DFT results

r2SCAN run on Dy2Ni2In (Cmmm) finished: absorption cross section per particle volume (C_abs/V) for a small sphere immersed in water, 400 to 700 nm = 19 μm²/μm³, absorption cross section per particle volume (C_abs/V) for a small sphere immersed in water, 700 to 1350 nm = 5.8 μm²/μm³
r2SCAN run on Sc4Mg5Pd2 (P2/m) finished: absorption cross section per particle volume (C_abs/V) for a small sphere immersed in water, 400 to 700 nm = 26 μm²/μm³, absorption cross section per particle volume (C_abs/V) for a small sphere immersed in water, 700 to 1350 nm = 5.7 μm²/μm³
r2SCAN+rVV10 run on La4BiAs2Se (P2/m) finished: absorption cross section per particle volume (C_abs/V) for a small sphere immersed in water, 400 to 700 nm = 10 μm²/μm³, absorption cross section per particle volume (C_abs/V) for a small sphere immersed in water, 700 to 1350 nm = 4.2 μm²/μm³
r2SCAN run on CsCd2F6 (P-31m) finished: absorption cross section per particle volume (C_abs/V) for a small sphere immersed in water, 400 to 700 nm = 9.4 μm²/μm³, absorption cross section per particle volume (C_abs/V) for a small sphere immersed in water, 700 to 1350 nm = 12 μm²/μm³